Simulation summary

t-sodium tetrathiophosphate | r²SCAN | principal EFG component V_zz at the P site: 0.083 ×10²¹ V/m² | asymmetry parameter of the electric field gradient at P: 0.00 | principal EFG component V_zz at the S site: 19.5 ×10²¹ V/m² | asymmetry parameter of the electric field gradient at S: 0.08 | absolute value of eQV_zz/h at the sulfur nucleus: 32.7 MHz | highest NQR transition frequency for S: 16.4 MHz